Relaxed structures from a DFT study of a vacancy of Mo beside O on Te's site in free-standing monolayer 2H-MoTe2

They can include metastable forms and reference structures, such as a clean host or a free molecule. Learned potentials proposed many of the starting structures, and made any amorphous part.

A slab (Mo35OTe71, charge -1, net moment 1 μB), relaxed in r2SCAN+rVV10:
107
Lattice="21.2375 0 0 -10.6187 18.3922 0 0 0 20" pbc="T T F"
Te 0.015 2.36 7.894
Te -1.788 5.223 8.332
Te 1.798 5.223 8.343
Te 3.436 2.061 8.397
Te 5.302 5.101 8.436
Te 15.951 5.092 8.43
Te -3.543 8.221 8.428
Te 3.549 8.224 8.423
Te 0.003 8.273 8.384
Te -1.779 11.299 8.445
Te 1.776 11.297 8.448
Te 10.618 14.186 8.412
Te -7.129 14.302 8.45
Te -5.426 17.386 8.449
Te 5.409 17.366 8.439
Te 7.033 2.037 8.468
Te 10.625 2.04 8.476
Te 14.224 2.031 8.468
Te 17.855 2.04 8.451
Te 8.847 5.081 8.471
Te 12.405 5.077 8.476
Te 10.623 8.134 8.47
Te 14.171 8.15 8.465
Te 7.074 8.152 8.469
Te 8.841 11.192 8.479
Te 12.4 11.192 8.477
Te -5.318 11.254 8.455
Te 5.316 11.251 8.457
Te -3.579 14.343 8.475
Te 3.571 14.335 8.477
Te 7.116 14.292 8.455
Te -0.002 14.353 8.46
Te -9.139 17.386 8.544
Te -1.804 17.397 8.477
Te 1.805 17.395 8.485
Te 9.11 17.358 8.55
Mo 1.583 3.144 10.054
Mo -1.481 3.172 10.071
Mo -0.003 6.21 10.134
Mo 3.375 0.015 10.208
Mo 5.222 3.061 10.224
Mo 16.021 3.067 10.227
Mo -3.536 6.164 10.204
Mo 3.547 6.178 10.206
Mo -5.301 9.207 10.246
Mo -1.761 9.237 10.217
Mo 1.769 9.234 10.218
Mo 5.301 9.204 10.249
Mo -0.004 12.304 10.244
Mo 7.21 18.332 10.226
Mo 6.996 0 10.253
Mo 10.616 0.01 10.265
Mo 8.828 3.045 10.264
Mo 12.426 3.035 10.265
Mo 7.063 6.1 10.252
Mo 10.624 6.096 10.267
Mo 14.195 6.1 10.251
Mo 8.85 9.149 10.265
Mo 12.398 9.147 10.264
Mo 7.074 12.249 10.263
Mo 10.621 12.204 10.265
Mo -7.076 12.257 10.259
Mo -3.557 12.281 10.25
Mo 3.554 12.277 10.253
Mo 8.941 15.19 10.257
Mo 12.288 15.207 10.253
Mo 1.782 15.345 10.26
Mo 5.37 15.345 10.258
Mo -5.387 15.352 10.251
Mo -1.786 15.352 10.258
Mo 3.633 18.386 10.258
O 0.017 2.392 10.96
Te 3.285 2.091 11.943
Te 17.989 2.078 11.915
Te 1.717 5.118 11.932
Te -9.142 17.416 11.917
Te 9.117 17.385 11.928
Te 6.99 2.045 12.031
Te 14.264 2.041 12.036
Te -1.705 5.127 11.952
Te 5.257 5.094 12.024
Te 12.42 5.081 12.049
Te 15.995 5.089 12.029
Te 7.057 8.146 12.045
Te 14.189 8.144 12.045
Te -3.512 8.184 12.018
Te 0.003 8.193 11.994
Te 3.516 8.187 12.027
Te 12.406 11.193 12.05
Te -1.771 11.266 12.03
Te 1.766 11.263 12.03
Te -3.584 14.339 12.033
Te -0.005 14.337 12.048
Te 3.572 14.33 12.04
Te -5.465 17.41 12.026
Te -1.816 17.396 12.041
Te 1.812 17.395 12.039
Te 10.624 2.041 12.057
Te 8.833 5.084 12.054
Te 10.624 8.135 12.062
Te -5.307 11.244 12.051
Te 5.305 11.239 12.055
Te 8.837 11.193 12.052
Te 10.621 14.195 12.106
Te -7.126 14.31 12.06
Te 7.116 14.298 12.065
Te 5.436 17.386 12.058

A slab (Mo35OTe71, charge -1, net moment 3 μB), relaxed in r2SCAN+rVV10:
107
Lattice="21.2375 0 0 -10.6187 18.3922 0 0 0 20" pbc="T T F"
Te -0.002 2.314 7.895
Te -1.793 5.203 8.319
Te 1.794 5.203 8.317
Te 7.034 2.038 8.445
Te 10.618 2.05 8.45
Te 14.201 2.039 8.444
Te 3.424 2.052 8.406
Te 17.806 2.052 8.397
Te 5.303 5.105 8.408
Te 8.844 5.094 8.448
Te 12.393 5.095 8.447
Te 15.935 5.105 8.409
Te -3.546 8.212 8.399
Te 3.546 8.211 8.4
Te 7.077 8.164 8.436
Te 14.161 8.164 8.437
Te 0 8.253 8.363
Te -5.311 11.246 8.441
Te 5.312 11.246 8.441
Te 8.84 11.229 8.447
Te 12.399 11.229 8.447
Te -1.771 11.281 8.415
Te 1.772 11.281 8.415
Te -7.042 14.278 8.359
Te -3.546 14.328 8.448
Te 0 14.337 8.43
Te 3.546 14.328 8.448
Te 7.043 14.278 8.358
Te -5.362 17.359 8.408
Te -1.786 17.394 8.446
Te 1.785 17.394 8.445
Te 5.364 17.361 8.41
Te 10.619 8.164 8.457
Te 10.619 14.289 8.49
Te -9.044 17.363 8.568
Te 9.046 17.364 8.565
Mo -1.541 3.142 10.046
Mo 1.527 3.147 10.05
Mo 0.001 6.19 10.114
Mo 10.619 0.013 10.238
Mo 5.233 3.076 10.201
Mo 8.825 3.053 10.239
Mo 12.412 3.054 10.238
Mo 16.006 3.074 10.2
Mo 7.061 6.118 10.227
Mo 10.619 6.113 10.241
Mo 14.176 6.117 10.226
Mo -3.542 6.164 10.182
Mo 3.543 6.162 10.182
Mo -5.302 9.192 10.222
Mo -1.766 9.225 10.192
Mo 1.766 9.225 10.192
Mo 5.304 9.192 10.222
Mo 8.832 9.185 10.24
Mo 12.406 9.185 10.24
Mo 10.619 12.209 10.241
Mo -7.07 12.285 10.235
Mo -3.535 12.271 10.225
Mo 0.001 12.287 10.217
Mo 3.536 12.271 10.225
Mo 7.072 12.285 10.235
Mo -8.703 15.215 10.231
Mo 8.704 15.216 10.231
Mo -5.355 15.323 10.228
Mo -1.767 15.348 10.231
Mo 1.767 15.349 10.231
Mo 5.356 15.324 10.227
Mo -7.117 18.373 10.197
Mo -3.594 18.382 10.229
Mo 3.593 18.382 10.228
Mo 7.123 18.381 10.195
O -0.003 2.384 10.951
Te 3.294 2.084 11.907
Te 17.939 2.084 11.91
Te -1.715 5.11 11.923
Te 1.714 5.112 11.926
Te -9.048 17.388 11.856
Te 9.051 17.392 11.855
Te 6.995 2.046 12.005
Te 10.619 2.05 12.03
Te 14.242 2.046 12.004
Te 5.261 5.099 12.002
Te 8.83 5.097 12.027
Te 12.407 5.097 12.027
Te 15.977 5.099 12.001
Te -3.514 8.177 11.999
Te 0 8.179 11.967
Te 3.515 8.176 11.998
Te 7.059 8.158 12.026
Te 10.619 8.165 12.026
Te 14.179 8.158 12.025
Te -5.299 11.235 12.016
Te -1.762 11.249 12.008
Te 1.764 11.249 12.008
Te 5.3 11.236 12.015
Te 8.834 11.23 12.032
Te 12.404 11.23 12.032
Te -3.547 14.324 12.01
Te 0.001 14.322 12.023
Te 3.548 14.325 12.009
Te 10.619 14.3 11.976
Te -5.39 17.377 12.029
Te -1.794 17.392 12.02
Te 1.795 17.392 12.02
Te 5.393 17.38 12.023
Te -7.037 14.284 12.105
Te 7.038 14.284 12.104

A slab (Mo35OTe71, charge -1, net moment 5 μB), relaxed in r2SCAN+rVV10:
107
Lattice="21.2375 0 0 -10.6187 18.3922 0 0 0 20" pbc="T T F"
Te 0 2.061 8.002
Te -1.778 5.137 8.297
Te 1.779 5.138 8.295
Te 0 8.209 8.323
Te -7.039 14.297 8.317
Te 7.04 14.297 8.318
Te -5.286 17.365 8.334
Te 5.288 17.366 8.338
Te 7.056 2.044 8.4
Te 14.183 2.044 8.401
Te 3.461 2.062 8.381
Te 10.619 2.052 8.401
Te 17.775 2.063 8.38
Te 5.31 5.106 8.358
Te 8.847 5.102 8.398
Te 12.391 5.102 8.397
Te 15.928 5.106 8.359
Te -3.541 8.187 8.352
Te 3.542 8.187 8.353
Te 7.08 8.17 8.377
Te 10.619 8.172 8.389
Te 14.158 8.17 8.378
Te -5.303 11.241 8.369
Te 5.304 11.241 8.369
Te 8.844 11.244 8.381
Te 12.394 11.244 8.38
Te -1.767 11.258 8.36
Te 1.768 11.258 8.36
Te -3.532 14.317 8.387
Te 0.001 14.321 8.374
Te 3.534 14.318 8.388
Te 10.619 14.321 8.384
Te -8.833 17.361 8.397
Te -1.765 17.386 8.391
Te 1.767 17.386 8.391
Te 8.83 17.36 8.396
Mo -1.543 3.105 10.062
Mo 1.541 3.108 10.062
Mo -3.538 6.138 10.135
Mo 3.539 6.136 10.135
Mo 0.002 6.153 10.091
Mo -1.763 9.204 10.141
Mo 1.763 9.205 10.141
Mo -7.009 18.371 10.14
Mo 7.013 18.375 10.142
Mo 10.62 0.011 10.192
Mo 5.263 3.089 10.162
Mo 8.837 3.061 10.192
Mo 12.4 3.062 10.192
Mo 15.976 3.089 10.163
Mo 7.063 6.129 10.174
Mo 10.619 6.132 10.187
Mo 14.174 6.128 10.174
Mo -5.302 9.196 10.161
Mo 5.304 9.196 10.161
Mo 8.842 9.198 10.174
Mo 12.396 9.198 10.174
Mo -7.06 12.278 10.163
Mo -3.534 12.258 10.163
Mo 0.001 12.272 10.161
Mo 3.535 12.258 10.164
Mo 7.061 12.279 10.164
Mo 10.619 12.264 10.166
Mo -8.76 15.246 10.154
Mo 8.761 15.246 10.155
Mo -5.327 15.34 10.163
Mo -1.758 15.338 10.177
Mo 1.759 15.338 10.178
Mo 5.328 15.34 10.165
Mo -3.554 18.378 10.181
Mo 3.554 18.378 10.183
O 0 2.357 10.975
Te -8.95 17.422 11.768
Te 8.952 17.424 11.768
Te 3.356 2.069 11.877
Te 17.88 2.069 11.881
Te -1.721 5.096 11.909
Te 1.722 5.096 11.91
Te -3.521 8.167 11.94
Te 0 8.163 11.923
Te 3.521 8.166 11.939
Te -3.543 14.31 11.95
Te 10.62 14.338 11.936
Te 7.022 2.047 11.962
Te 14.215 2.048 11.963
Te 10.619 2.052 11.986
Te 5.273 5.11 11.96
Te 8.835 5.112 11.974
Te 12.403 5.112 11.975
Te 15.965 5.111 11.96
Te 7.067 8.175 11.964
Te 10.619 8.184 11.969
Te 14.171 8.176 11.963
Te -5.301 11.237 11.957
Te -1.764 11.235 11.95
Te 1.765 11.235 11.951
Te 5.302 11.237 11.957
Te 8.841 11.254 11.956
Te 12.398 11.254 11.955
Te -7.05 14.3 11.996
Te 0 14.305 11.971
Te 3.543 14.31 11.951
Te 7.051 14.3 11.998
Te -5.328 17.368 11.99
Te -1.776 17.377 11.977
Te 1.777 17.377 11.979
Te 5.33 17.368 11.99

A slab (Mo35OTe71, charge -1, net moment 1 μB), relaxed in HSE06:
107
Lattice="21.0747 0 0 -10.5374 18.2512 0 0 0 20" pbc="T T F"
Te 0.011 2.359 7.91
Te -1.776 5.196 8.342
Te 1.78 5.197 8.349
Te 3.395 2.043 8.415
Te 5.255 5.058 8.442
Te 15.826 5.056 8.437
Te -3.519 8.163 8.435
Te 0.001 8.22 8.391
Te 3.52 8.164 8.431
Te 10.535 14.066 8.43
Te 6.972 2.017 8.475
Te 10.541 2.022 8.483
Te 14.115 2.014 8.477
Te 17.715 2.032 8.458
Te 8.776 5.037 8.477
Te 12.307 5.035 8.481
Te 7.016 8.084 8.473
Te 10.539 8.066 8.477
Te 14.061 8.084 8.47
Te 8.769 11.098 8.484
Te 12.305 11.098 8.483
Te -5.278 11.167 8.462
Te -1.765 11.217 8.453
Te 1.763 11.216 8.455
Te 5.275 11.164 8.464
Te -7.07 14.185 8.453
Te -3.553 14.233 8.485
Te -0.001 14.246 8.468
Te 3.548 14.228 8.486
Te 7.062 14.179 8.458
Te -9.077 17.237 8.547
Te -5.391 17.248 8.458
Te 5.38 17.236 8.451
Te -1.792 17.264 8.487
Te 1.794 17.263 8.493
Te 9.062 17.224 8.552
Mo 1.559 3.139 10.057
Mo -1.484 3.163 10.075
Mo -0.004 6.177 10.137
Mo 5.179 3.036 10.224
Mo 15.895 3.049 10.228
Mo -3.514 6.123 10.204
Mo 3.516 6.131 10.205
Mo 14.082 6.051 10.25
Mo -5.264 9.136 10.246
Mo 5.261 9.133 10.248
Mo -1.75 9.172 10.218
Mo 1.753 9.169 10.218
Mo -0.003 12.213 10.245
Mo -7.2 18.248 10.215
Mo 7.171 18.2 10.23
Mo 6.936 -0.001 10.254
Mo 10.535 0.011 10.266
Mo 8.755 3.017 10.264
Mo 12.328 3.01 10.264
Mo 7.004 6.049 10.25
Mo 10.539 6.043 10.265
Mo 8.776 9.071 10.263
Mo 12.302 9.07 10.262
Mo 10.538 12.091 10.265
Mo -3.531 12.187 10.251
Mo 3.528 12.184 10.253
Mo 7.019 12.154 10.262
Mo 14.052 12.159 10.259
Mo 8.861 15.07 10.258
Mo 12.206 15.079 10.255
Mo -5.349 15.23 10.254
Mo -1.773 15.234 10.259
Mo 1.77 15.23 10.261
Mo 5.339 15.226 10.259
Mo 3.609 18.245 10.259
O 0.008 2.388 10.951
Te 3.249 2.078 11.932
Te 17.845 2.073 11.915
Te -1.696 5.103 11.946
Te 1.701 5.092 11.93
Te 9.066 17.244 11.937
Te -9.077 17.262 11.929
Te 6.93 2.027 12.025
Te 10.54 2.024 12.049
Te 14.154 2.026 12.028
Te 8.761 5.041 12.045
Te 12.322 5.04 12.041
Te 5.212 5.053 12.016
Te 15.868 5.054 12.022
Te -3.488 8.126 12.012
Te 0.001 8.142 11.99
Te 3.488 8.126 12.017
Te 7 8.077 12.037
Te 14.078 8.078 12.038
Te 8.765 11.098 12.044
Te 12.312 11.098 12.043
Te -5.267 11.155 12.044
Te -1.758 11.183 12.024
Te 1.753 11.181 12.023
Te 5.265 11.151 12.047
Te -3.557 14.229 12.026
Te -0.003 14.23 12.042
Te 3.549 14.222 12.031
Te -5.426 17.271 12.025
Te -1.803 17.263 12.034
Te 1.801 17.263 12.032
Te 5.406 17.255 12.05
Te 10.54 8.067 12.052
Te 10.538 14.071 12.09
Te -7.067 14.19 12.06
Te 7.061 14.182 12.064

A slab (Mo35OTe71, charge -1, net moment 3 μB), relaxed in HSE06:
107
Lattice="21.0747 0 0 -10.5374 18.2512 0 0 0 20" pbc="T T F"
Te -0.001 2.325 7.898
Te -1.779 5.173 8.317
Te 1.779 5.177 8.318
Te -6.98 14.158 8.349
Te 6.979 14.155 8.347
Te 3.392 2.032 8.412
Te 6.978 2.015 8.443
Te 10.537 2.028 8.447
Te 14.096 2.015 8.44
Te 17.679 2.03 8.404
Te 8.776 5.047 8.443
Te 12.299 5.048 8.443
Te 5.26 5.059 8.409
Te 15.814 5.058 8.407
Te -3.52 8.145 8.399
Te 3.518 8.146 8.399
Te 7.02 8.092 8.432
Te 14.052 8.093 8.431
Te -0.001 8.196 8.363
Te 8.768 11.133 8.443
Te 12.305 11.134 8.443
Te -5.27 11.152 8.442
Te -1.759 11.192 8.414
Te 1.757 11.192 8.414
Te 5.268 11.152 8.442
Te -3.517 14.212 8.447
Te -0.001 14.224 8.429
Te 3.515 14.212 8.445
Te -5.33 17.217 8.413
Te 5.331 17.217 8.412
Te -1.776 17.256 8.448
Te 1.775 17.256 8.446
Te 10.536 8.095 8.456
Te 10.538 14.171 8.509
Te -8.994 17.217 8.569
Te 8.994 17.212 8.563
Mo -1.527 3.134 10.042
Mo 1.517 3.14 10.045
Mo -0.001 6.152 10.109
Mo 10.538 0.009 10.229
Mo 5.194 3.046 10.195
Mo 8.756 3.023 10.229
Mo 12.32 3.023 10.228
Mo 15.883 3.043 10.192
Mo -3.515 6.111 10.174
Mo 3.514 6.114 10.175
Mo 7.007 6.063 10.217
Mo 10.537 6.056 10.23
Mo 14.068 6.064 10.215
Mo 5.263 9.112 10.214
Mo 8.757 9.106 10.229
Mo 12.316 9.107 10.229
Mo 15.811 9.111 10.213
Mo -1.754 9.153 10.185
Mo 1.752 9.154 10.186
Mo 10.536 12.088 10.232
Mo -7.017 12.184 10.227
Mo -3.507 12.172 10.217
Mo -0.001 12.189 10.21
Mo 3.505 12.173 10.217
Mo 7.015 12.184 10.227
Mo -8.607 15.086 10.227
Mo 8.606 15.086 10.224
Mo -5.309 15.193 10.223
Mo -1.753 15.225 10.224
Mo 1.752 15.225 10.223
Mo 5.308 15.192 10.22
Mo -7.076 18.216 10.196
Mo -3.572 18.238 10.222
Mo 3.572 18.238 10.22
Mo 7.083 18.22 10.191
O 0.002 2.385 10.947
Te 8.997 17.235 11.85
Te 3.266 2.07 11.892
Te 17.806 2.066 11.893
Te -1.701 5.08 11.913
Te 1.7 5.085 11.915
Te 10.536 14.177 11.944
Te -8.991 17.233 11.856
Te 6.941 2.024 11.992
Te 10.538 2.029 12.012
Te 14.135 2.024 11.99
Te 8.763 5.05 12.01
Te 5.221 5.055 11.987
Te 12.313 5.051 12.009
Te 15.853 5.053 11.985
Te -3.49 8.109 11.984
Te -0.002 8.122 11.956
Te 3.488 8.111 11.984
Te 7.004 8.085 12.01
Te 10.537 8.095 12.004
Te 14.069 8.086 12.01
Te -5.259 11.141 11.998
Te 5.257 11.142 11.998
Te 8.762 11.133 12.017
Te 12.31 11.133 12.017
Te -1.75 11.16 11.995
Te 1.748 11.161 11.994
Te -3.517 14.207 11.998
Te 0 14.209 12.009
Te 3.516 14.208 11.996
Te -5.353 17.234 12.016
Te 5.358 17.236 12.009
Te -1.782 17.255 12.004
Te 1.784 17.255 12.002
Te -6.974 14.158 12.102
Te 6.973 14.16 12.1

A slab (Mo35OTe71, charge -1, net moment 1 μB), relaxed in HSE06:
107
Lattice="21.0747 0 0 -10.5374 18.2512 0 0 0 20" pbc="T T F"
Te -0.002 2.328 7.898
Te -1.78 5.183 8.321
Te 1.78 5.182 8.321
Te 3.382 2.027 8.427
Te 17.688 2.027 8.42
Te 5.257 5.059 8.414
Te 15.818 5.059 8.415
Te 7.019 8.086 8.443
Te 14.056 8.086 8.443
Te -3.519 8.154 8.409
Te 0 8.206 8.369
Te 3.519 8.153 8.409
Te -1.759 11.202 8.425
Te 1.759 11.202 8.424
Te 5.272 11.156 8.45
Te -6.998 14.157 8.372
Te 0 14.232 8.441
Te 6.999 14.157 8.371
Te -5.347 17.223 8.427
Te 5.349 17.224 8.428
Te 6.97 2.013 8.458
Te 10.538 2.024 8.458
Te 14.104 2.013 8.457
Te 8.774 5.039 8.456
Te 12.301 5.039 8.455
Te 10.538 8.082 8.465
Te 8.769 11.118 8.452
Te 12.307 11.118 8.453
Te -5.272 11.156 8.45
Te 10.538 14.135 8.497
Te -3.527 14.22 8.462
Te 3.527 14.22 8.461
Te -1.78 17.259 8.46
Te 1.78 17.259 8.459
Te -9.022 17.215 8.556
Te 9.023 17.215 8.554
Mo -1.522 3.151 10.052
Mo 1.511 3.153 10.056
Mo 0.001 6.167 10.117
Mo 10.538 0.009 10.242
Mo 8.756 3.015 10.241
Mo 12.319 3.016 10.241
Mo 5.187 3.054 10.203
Mo 15.889 3.052 10.203
Mo 10.538 6.048 10.241
Mo -3.518 6.122 10.182
Mo 3.519 6.121 10.182
Mo 7.004 6.057 10.226
Mo 14.07 6.057 10.227
Mo -5.265 9.12 10.223
Mo 5.266 9.12 10.223
Mo 8.761 9.094 10.239
Mo 12.314 9.094 10.239
Mo -1.752 9.164 10.194
Mo 1.752 9.164 10.194
Mo 10.537 12.076 10.242
Mo -7.023 12.179 10.237
Mo -3.512 12.178 10.228
Mo 0 12.2 10.22
Mo 3.513 12.178 10.227
Mo 7.024 12.179 10.237
Mo -8.658 15.082 10.237
Mo 8.659 15.084 10.236
Mo -5.331 15.199 10.234
Mo -1.757 15.23 10.236
Mo 1.758 15.23 10.236
Mo 5.332 15.198 10.233
Mo -7.114 18.21 10.208
Mo -3.584 18.231 10.234
Mo 3.583 18.231 10.234
Mo 7.119 18.216 10.205
O 0 2.365 10.914
Te 3.258 2.067 11.903
Te 17.815 2.066 11.905
Te -1.702 5.091 11.924
Te 1.703 5.092 11.926
Te -9.017 17.227 11.896
Te 9.019 17.229 11.894
Te 6.931 2.024 11.999
Te 10.538 2.025 12.027
Te 14.144 2.023 11.999
Te 8.76 5.043 12.02
Te 12.315 5.044 12.02
Te 5.216 5.057 11.998
Te 15.86 5.057 11.997
Te -3.488 8.118 11.992
Te 0 8.131 11.965
Te 3.488 8.118 11.991
Te 7.002 8.08 12.018
Te 10.538 8.082 12.017
Te 14.073 8.08 12.019
Te -5.261 11.144 12.011
Te 5.261 11.144 12.01
Te 8.763 11.117 12.028
Te 12.312 11.117 12.028
Te -1.75 11.169 12.004
Te 1.751 11.169 12.004
Te 10.537 14.139 11.978
Te -3.527 14.214 12.005
Te 0.001 14.216 12.02
Te 3.528 14.214 12.004
Te -5.372 17.239 12.026
Te 5.375 17.241 12.022
Te -1.788 17.258 12.016
Te 1.788 17.257 12.016
Te -6.993 14.158 12.102
Te 6.994 14.159 12.1

A slab (Mo35OTe71, charge -2, net moment 2 μB), relaxed in r2SCAN+rVV10:
107
Lattice="21.2375 0 0 -10.6187 18.3922 0 0 0 20" pbc="T T F"
Te 0 2.372 7.887
Te -1.795 5.241 8.325
Te 1.795 5.241 8.325
Te 5.291 5.098 8.429
Te 15.947 5.098 8.43
Te -3.548 8.226 8.432
Te 3.547 8.226 8.432
Te 0 8.278 8.385
Te -1.775 11.296 8.447
Te 1.774 11.296 8.447
Te 10.618 14.205 8.415
Te -5.37 17.353 8.418
Te 5.369 17.353 8.418
Te 3.399 2.028 8.454
Te 7.023 2.031 8.472
Te 10.619 2.039 8.471
Te 14.214 2.031 8.472
Te 17.838 2.026 8.454
Te 8.838 5.081 8.479
Te 12.4 5.081 8.479
Te 10.619 8.142 8.473
Te 7.071 8.156 8.471
Te 14.167 8.156 8.471
Te 8.838 11.205 8.487
Te 12.399 11.205 8.487
Te -5.313 11.253 8.455
Te 5.312 11.252 8.455
Te -7.103 14.298 8.458
Te -3.562 14.329 8.479
Te -0.001 14.346 8.457
Te 3.56 14.328 8.478
Te 7.102 14.297 8.459
Te -1.794 17.39 8.481
Te 1.794 17.39 8.481
Te -9.086 17.37 8.601
Te 9.083 17.369 8.599
Mo -1.521 3.209 10.066
Mo 1.521 3.21 10.065
Mo 0 6.222 10.136
Mo 5.229 3.077 10.225
Mo 16.008 3.076 10.225
Mo -3.544 6.174 10.207
Mo 3.544 6.174 10.207
Mo -1.762 9.24 10.219
Mo 1.762 9.24 10.219
Mo -0.001 12.304 10.246
Mo -7.125 18.314 10.224
Mo 7.125 18.313 10.224
Mo 10.619 0.012 10.265
Mo 8.826 3.035 10.264
Mo 12.412 3.035 10.264
Mo 7.046 6.103 10.252
Mo 10.619 6.103 10.267
Mo 14.191 6.103 10.252
Mo -5.302 9.214 10.25
Mo 5.301 9.214 10.25
Mo 8.846 9.153 10.267
Mo 12.392 9.154 10.267
Mo 10.618 12.223 10.27
Mo -7.058 12.255 10.264
Mo -3.55 12.271 10.255
Mo 3.549 12.271 10.255
Mo 7.058 12.254 10.264
Mo 8.922 15.179 10.26
Mo 12.315 15.179 10.26
Mo -1.773 15.341 10.26
Mo 1.772 15.34 10.261
Mo -5.349 15.352 10.258
Mo 5.348 15.351 10.258
Mo -3.617 18.375 10.255
Mo 3.616 18.375 10.255
O -0.001 2.399 10.927
Te 3.27 2.067 11.902
Te 17.967 2.067 11.902
Te -9.082 17.394 11.884
Te 9.081 17.393 11.884
Te 6.983 2.04 12.027
Te 14.254 2.04 12.028
Te -1.713 5.138 11.959
Te 1.712 5.138 11.959
Te 5.247 5.092 12.03
Te 8.824 5.083 12.046
Te 12.414 5.083 12.046
Te 15.991 5.092 12.03
Te 7.053 8.148 12.045
Te 14.184 8.148 12.045
Te -3.515 8.188 12.021
Te 0 8.198 11.996
Te 3.515 8.188 12.021
Te 8.832 11.205 12.049
Te 12.405 11.205 12.049
Te -1.765 11.262 12.034
Te 1.764 11.262 12.034
Te -3.563 14.325 12.039
Te 3.562 14.324 12.039
Te -1.804 17.391 12.04
Te 1.803 17.391 12.04
Te 10.619 2.041 12.059
Te 10.619 8.141 12.064
Te -5.301 11.241 12.06
Te 5.3 11.24 12.06
Te 10.618 14.215 12.113
Te -7.101 14.303 12.064
Te -0.001 14.331 12.055
Te 7.099 14.302 12.064
Te -5.399 17.375 12.075
Te 5.398 17.375 12.075

A slab (Mo35OTe71, charge -2), relaxed in r2SCAN+rVV10:
107
Lattice="21.2375 0 0 -10.6187 18.3922 0 0 0 20" pbc="T T F"
Te 0.063 2.337 7.9
Te 3.495 2.085 8.346
Te -1.771 5.193 8.333
Te 5.317 5.119 8.431
Te 15.967 5.076 8.427
Te 1.814 5.211 8.352
Te -3.537 8.206 8.435
Te 3.551 8.224 8.416
Te 0.006 8.256 8.385
Te -5.319 11.256 8.446
Te -1.783 11.288 8.437
Te 1.766 11.285 8.447
Te 10.609 14.212 8.408
Te -7.138 14.321 8.437
Te -0.013 14.341 8.449
Te 5.368 17.342 8.419
Te -5.417 17.396 8.428
Te 7.051 2.042 8.469
Te 10.636 2.038 8.466
Te 14.238 2.021 8.463
Te 17.907 2.002 8.511
Te 8.861 5.089 8.462
Te 12.419 5.076 8.478
Te 10.63 8.143 8.465
Te 14.178 8.149 8.459
Te 7.08 8.162 8.47
Te 5.306 11.247 8.45
Te 8.839 11.207 8.475
Te 12.399 11.207 8.477
Te -3.584 14.342 8.471
Te 3.547 14.319 8.467
Te 7.081 14.288 8.455
Te -1.799 17.391 8.457
Te 1.795 17.386 8.484
Te 9.053 17.335 8.573
Te -9.166 17.449 8.596
Mo 1.687 3.119 10.044
Mo -1.386 3.172 10.102
Mo 0 6.198 10.138
Mo 3.438 0.097 10.183
Mo 5.233 3.077 10.212
Mo 16.018 3.062 10.229
Mo -3.527 6.142 10.205
Mo 7.082 6.106 10.247
Mo 14.213 6.101 10.246
Mo 3.561 6.193 10.204
Mo -5.301 9.21 10.24
Mo -1.754 9.234 10.215
Mo 1.772 9.223 10.215
Mo 5.294 9.209 10.246
Mo -7.067 12.276 10.25
Mo -3.557 12.274 10.241
Mo -0.017 12.298 10.238
Mo 3.543 12.27 10.249
Mo 12.292 15.216 10.245
Mo -5.396 15.365 10.236
Mo -1.784 15.354 10.246
Mo 7.138 18.239 10.241
Mo -3.607 18.377 10.238
Mo 10.606 0.007 10.256
Mo 12.436 3.022 10.259
Mo 8.85 3.055 10.256
Mo 10.631 6.104 10.26
Mo 8.859 9.162 10.26
Mo 12.405 9.151 10.257
Mo 7.056 12.244 10.259
Mo 10.616 12.224 10.26
Mo 8.904 15.173 10.257
Mo 1.765 15.327 10.254
Mo 5.319 15.34 10.258
Mo 3.626 18.375 10.255
O 0.057 2.345 10.934
Te 18.01 2.041 11.886
Te 1.741 5.1 11.919
Te 9.063 17.354 11.905
Te -9.141 17.476 11.86
Te 7.006 2.044 12.008
Te 10.632 2.037 12.049
Te 14.269 2.031 12.035
Te 3.339 2.1 11.964
Te -1.693 5.118 11.971
Te 5.275 5.105 12.017
Te 8.848 5.088 12.05
Te 12.431 5.079 12.035
Te 16.004 5.077 12.031
Te 14.194 8.146 12.039
Te -3.51 8.176 12.007
Te 0.007 8.183 11.993
Te 3.519 8.188 12.03
Te 7.065 8.155 12.035
Te -5.309 11.249 12.043
Te 8.837 11.208 12.045
Te 12.409 11.21 12.034
Te -1.778 11.261 12.027
Te 1.754 11.254 12.022
Te -3.592 14.344 12.012
Te -0.02 14.329 12.043
Te 3.543 14.313 12.042
Te -5.464 17.425 12.009
Te -1.817 17.392 12.037
Te 1.796 17.385 12.027
Te 10.632 8.144 12.054
Te 5.295 11.236 12.054
Te 10.62 14.22 12.1
Te -7.13 14.331 12.051
Te 7.081 14.289 12.061
Te 5.381 17.354 12.086
